Simulation summary

crystal, space group, system, method, remark, result
RuAl, Pm-3m, "free-standing 1.12 nm thick (111) film, 13 atomic layers, both faces Al-terminated, with 6.5 H atoms/nm² adsorbed in an ordered layer on the top face, 300 K, current along [10-1]", DFT (r2SCAN), not checked against measurements, ballistic conductance per width 11.6 G₀/nm; ballistic conductance per cross-sectional area 0.806 ×10¹⁵ S/m²; ratio to the bulk's ballistic conductance per area 0.592; ratio to the bulk's conductivity (at the same constant relaxation time) 0.339; ratio to the clean film's ballistic conductance (along the same crystal direction) 1.08
Ru, "P6_3/mmc, #194", "unsupported (0001) film with a thickness of 0.64 nm, made, [1-100] transport, 3 ML slab, 300 K", PBEsol + non-self-consistent spin-orbit coupling on rescaled r²SCAN geometries, not checked against measurements, ballistic conductance per width 13.3 G₀/nm; ballistic conductance per cross-sectional area 1.62 ×10¹⁵ S/m²; ratio to the bulk's ballistic conductance per area 1.15; ratio to the bulk's conductivity (at the same constant relaxation time) 0.982